Calculated properties

compound; space group; case; theory; remark; result
the aqueous conversion of [Zn(NH2OH)3(H2O)3]²⁺ (octahedral, singlet, ligand bound by 1 O on N and 2 amine N, protonated at O on N ×2 and amine N) to [Zn(NH2OH)3(H2O)2]²⁺ (trigonal bipyramidal, singlet, ligand bound by 3 amine N, protonated at O on N ×3); -; "balanced by liquid water; ligand, in any protonation state: hydroxylamine"; ωB97M-V/SMD//B3LYP-D4 with no outer waters; not checked against measurements; standard Gibbs energy change at 25 °C 7.0 kJ/mol
polar orthorhombic (Pca21) HfO2 with Ca on 6.25% of the cation sites and Nb on 12.5% of the cation sites; -; stress-free, one quasi-random Hf26Nb4Ca2O64 cell, uniform polarization reversal with the polar and spacer layers swapping roles; r²SCAN; "not checked against measurements; another path to the same state is lower"; switching barrier 41.0 meV per formula unit
non-crystalline ZrO₂ layer over a non-crystalline Al₂O₃ underlayer; -; "O atom (bonded to 1 H at 0.97 Å and 3 Zr at 2.17 to 2.66 Å; bonded to the added H; 2.0 Å into the amorphous ZrO2 from the interface) at interstitial H (charge +1; 2.4 Å into the amorphous ZrO2 from the interface) in a stack"; PBEsol ΔSCF on HSE06 geometries; "atoms' shifts narrowly missed their lab check; one small model of the interface"; "core-level O 1s binding-energy shift (relative to the mean line inside the amorphous ZrO2 without the defect) 1.29 eV; initial-state part of the O 1s shift (relative to the mean line inside the amorphous ZrO2 without the defect) 0.63 eV; final-state (screening) part of the O 1s shift (relative to the mean line inside the amorphous ZrO2 without the defect) 0.66 eV"
TiN(111) with the next N layer sites fully taken by O and one third of the O capped with H; -; band of the bend of OH bonded to three Ti (6 modes per cell) at the reacting site before the step O-H* + MoO2Cl2 → O-MoO2Cl* + HCl, cell area 0.9 nm²; r2SCAN+rVV10; "such values missed their lab check in r2SCAN+rVV10; an idealized termination; less sure, as it couples to atoms that were held"; "harmonic wavenumber (intensity-weighted mean) 634 cm-1; harmonic wavenumber with D in place of H 506 cm-1"
β-gallium sesquioxide; C2/m; Fe_Ga–Zr_Ga complex, charge +1, spin 5/2, on the Ga site with 6 O at a mean 2.00 Å and the Ga site with 6 O at a mean 2.00 Å, about C1 symmetry, nucleus: Zr with 6 O at 2.01 to 2.17 Å, part of the defect, 3.13 Å from the atom with the most spin; HSE06; "hardly checked against measurements for such a metal; the isotropic part is numerically unsure by about 3 MHz; the isotropic part lacks core polarization"; "principal ⁹¹Zr hyperfine value (smallest in size) -0.89 MHz; principal ⁹¹Zr hyperfine value (middle in size) -1.15 MHz; principal ⁹¹Zr hyperfine value (largest in size) -1.67 MHz"
reaction Ni(EtCp)* → Ni(cyclo[C(CHCH3)CHCHCHCH])* + H* on Al-terminated Ni2Al3(10-11); -; -; harmonic transition-state theory on optB88-vdW//rev-vdW-DF2; the same calculation in rev-vdW-DF2 missed its lab check on barriers; "log10 of the forward rate constant in s⁻¹ (200 °C) 3.5; log10 of the forward rate constant in s⁻¹ (300 °C) 5.2; log10 of the forward rate constant in s⁻¹ (400 °C) 6.4; log10 of the backward rate constant in s⁻¹ (300 °C, per site at unit coverages) 2.7"
freestanding (100)-oriented tetragonal HfO₂ (P42/nmc) thin film with a thickness of 8 cation layers; -; indexed with a = 3.6 Å, b = 3.6 Å, c = 5.2 Å, 1 × (O → NH) per 37 Å² on each surface; HSE06 on r2SCAN+rVV10 geometries; "not checked against measurements; it may have no barrier to the lower form; sensitive to the arrangement of H; only metastable; the k-mesh can miss a band edge"; electron affinity (mean of both faces) 1.26 eV
tetragonal (P42/nmc) phase of Hf₀.₅Zr₀.₅O₂ doped with Sr on 3.12% of cation sites, with 1.56% of the O sites vacant for charge compensation; -; Zr₁₆Hf₁₅SrO₆₃ SQS supercell, one configuration, matched to the polar phase's (001) plane at -1% biaxial strain, own lowest-energy orientation; r2SCAN+rVV10; -; mean bond length of Sr 2.438 Å
amorphous oxide of In and Zn in the atomic ratio 5:1; -; "Zn atom (bonded to 4 O; 3.96 Å from the defect) at an O vacancy holding two H (charge 0; as two H on metals; the missing O was bonded to 3 In; nearest metals In at 2.0 Å, In at 2.3 Å, In at 2.5 Å, Zn at 2.9 Å and In at 3.4 Å)"; r²SCAN; "not checked against measurements; a learned potential made the glass; with the core hole its sign may differ"; "initial-state Zn 1s binding-energy shift (relative to its element's mean in the defect-free film) -0.48 eV; initial-state Zn 1s binding-energy shift (relative to the same atom without the defect) -0.03 eV"
amorphous oxide of In and Ga in the atomic ratio 1:5; -; O atom (bonded to 3 Ga at 1.85 to 1.96 Å), pristine, quenched model 5; r²SCAN; "such values missed their lab check; a learned potential made the glass"; "quadrupole coupling C_Q of ¹⁷O 6.54 MHz; field-gradient asymmetry η 0.03"
the aqueous cleavage of the Si-O bond of SiF3-OSiH3 (a cluster model of SiO2) by water; -; 4 further explicit waters, in pure water, associative path; LC-ωPBE-D3(BJ)/SMD//B3LYP-D4; "this method missed its lab check; the change with temperature is unreliable"; "log10 of the Eyring rate per bond in s⁻¹ (80 °C, in pure water) 5.8; log10 of the Eyring rate per bond in s⁻¹ (160 °C, in pure water) 5.6"
zinc-blende InP; F-43m; interstitial P, net spin 1 μB at charge 0 and 0 μB at charge -1; HISS + one-dimensional multiphonon theory with HSE06 coupling; such values missed their lab check badly, and real capture can be far faster; direct multiphonon capture cross-section at 300 K (electron capture at charge 0) 2.1e-16 cm²
Si-rich a-SiN:H (13% H) containing one added Sn atom; -; mean of per-cell minimum-energy sites; r2SCAN+rVV10 on r2SCAN geometries; "not checked against measurements; the glass is a bond-switching model"; transition level above valence band (+2/0) 0.48 eV
HfO₂ (Pca2₁) doped with Ti at 6.25% of the cation sublattice; -; (001) film under 0% biaxial strain, one quasirandom Hf₃₀Ti₂O₆₄ supercell, lowest of the unconstrained polarization-reversal paths found, 32 f.u. reversed; HSE06 on r2SCAN+rVV10 geometries; -; calculated band gap (at the transition state) 4.68 eV
amorphous oxide of In and Zn in the atomic ratio 1:2; -; In atom (bonded to 6 O at 2.10 to 2.46 Å), pristine, quenched model 5; r²SCAN; "such values missed their lab check, which had only other elements; a learned potential made the glass"; "quadrupole coupling C_Q of ¹¹⁵In 141 MHz; field-gradient asymmetry η 0.70"
elementary step CH₃OH* + I* ⟶ CH₃O* + HI* on I-precovered Mo(110) at 5.3 I per nm²; -; surface cell area 1.12 nm²; RPBE//rev-vdW-DF2; the layer rearranges into a higher form than its reference, and a lower one may exist; "activation barrier from the separately adsorbed reactants 1.62 eV; reverse activation barrier from the separately adsorbed products 0.78 eV; energy of the transition state less that on the clean surface, both relative to the gas 1.63 eV"